Simulation summary

* Ta4SbS7 (P-6m2), middle pair: r2SCAN+D3(BJ) DOS near E$_{F}$ (about ±0.4 eV) 0.481 states/eV per atom, pair interaction energy (negative = attractive) -0.115 eV
* La2Rh2In (P4/mbm), (100) surface, 11.4 Å film: PBEsol DOS near E$_{F}$ (about ±0.2 eV) 0.615 states/eV per atom
* Ge3 Mo1 Nb4 (I4/mcm), (1 0 1)-oriented surface, 4.5 Å film: HISS DOS near E$_{F}$ (about ±0.2 eV) 0.422 states/eV per atom
* PtCoO2 (R-3m), Lu substituting for Pt, 1 in 7: LDA (remark: doubtful: it includes the strain energy of another functional's geometry) substitutional energy -3.76 eV
* Mg3Ir2Ag, (110) film, about 11 Å thick (on the ordered crystal's own axes), with Au for the outermost Ag: PBEsol WF 4.42 eV
* La2 Pd1 Pt1 (R-3m), (11-20)-oriented surface, 6.3 Å film: rMS-RPBEl WF 2.78 eV
* Ge8 S1 Se5 Te2 (Pm): r2SCAN+rVV10 lattice constant a 9.124 Å, cell length b 3.870 Å, c-axis lattice parameter 12.02 Å
* Al6 Ta1 Ti5 (Cmmm), neutral Al-on-Ti antisite defect (next to 8 Al, 1 Ta and 3 Ti), 36-atom cell: v2-sregTM DOS near E$_{F}$ (about ±0.4 eV) 0.723 states/eV per atom
* As2 Ga3 Sb1 (R3), neutral Ga monovacancy (site 1 of 4), 24-atom cell: r2SCAN mean radial displacement of the defect's first coordination shell (positive outward) -0.316 Å, maximum change in position of a host atom 0.468 Å
* CrB-type ScSi (Cmcm), Ir-for-Si substitution, 1 in 14: AM05 DOS near E$_{F}$ (about ±0.4 eV) 0.596 states/eV per atom
* Pt2AgGa (P4/mmm): PBEsol DOS near E$_{F}$ (about ±0.4 eV) 0.255 states/eV per atom
* Ba1 Bi1 F1 S2 (P4/nmm), (1 0 0)-oriented surface, 10.5 Å film: HISS+SOC (remark: doubtful: it includes the strain energy of another functional's geometry) surface formation energy 0.53 J/m^2
* Ge1 Mo1 Si1 (P3$_{2}$12): PBEsol maximum zone-centre phonon frequency ω$_{max}$ of the modelled cell 358.9 1/cm, median optical excitation energy 2.424 eV, mixing energy relative to MoSi$_{2}$ and MoGe$_{2}$ in the P6222 structure 28.00 meV atom⁻¹, VRH shear modulus G 136.3 GPa, isotropic Young's modulus in the Voigt–Reuss–Hill (VRH) scheme 333.3 GPa, Poisson's ratio (Voigt–Reuss–Hill average) 0.222
* As3 In6 P2 Sb1 (P1), S-for-P substitution (site 1 of 2), 1 in 4: BEEF-vdW (remark: doubtful: it includes the strain energy of another functional's geometry) substitutional energy -0.38 eV
* WMo8 (I4/mmm), (101) surface, 8.9 Å film: PBEsol WF 3.98 eV
* fluorite-type AuIn$_{2}$, (3 1 1)-oriented surface, 7.9 Å film: HSE06 WF 4.24 eV